Q: What does r²SCAN-L give for bismuth at the hafnium position (Bi_{Hf}) in TiZrHfTe6 (P3m1) (site fraction 1/4) (remark: doubtful: it includes the strain energy of another functional's geometry)?
A: The ΔE_sub is 2.99 eV.

Task: estimate the PBEsol result for tellurium at the bromine position (Te_{Br}) in PdCs2I2Br4 (I4/mmm) (site fraction 1/16) (remark: doubtful).
Answer: ΔE_sub 1.36 eV

Task: estimate the rVV10 result for chlorine at the sulfur position (Cl_{S}) (site 6 of 7) in MoW3S7Se (Pm) (site fraction 1/28).
Answer: ΔE_sub 1.45 eV

Q: What does LDA give for bromine at the chlorine position (Br_{Cl}) in a sheet of GaTaOCl4 (site fraction 1/16) (remark: doubtful: it includes the strain energy of another functional's geometry)?
A: The ΔE_sub is 0.32 eV.

Q: What does GAM give for La substituting for Ce in a sheet of CeH2P2O6 (1 in 4)?
A: The ΔE_sub is 1.22 eV.

Q: What does MS-B86bl give for antimony at the nitrogen position (Sb_{N}) (next to 1 P) in Zn2PN3 (Cmc2_1) (site fraction 1/18) (remark: doubtful: it includes the strain energy of another functional's geometry)?
A: The ΔE_sub is 5.17 eV.

Q: What does HSE06+D3(BJ) give for N substituting for S (next to 2 Mo and 1 Nb) in NbMo3S3Se5 (Cm) (1 in 6)?
A: The ΔE_sub is 2.24 eV.

Task: estimate the HSE06 result for vanadium at the nickel position in B20 NiSi (site fraction 1/16).
Answer: ΔE_sub -0.94 eV